DFT results

Mn3Al2B2 (space group Cmmm, no. 65), (100) face, 4.3 Å thick film by r²SCAN -> net magnetic moment μ 1.46 μB per atom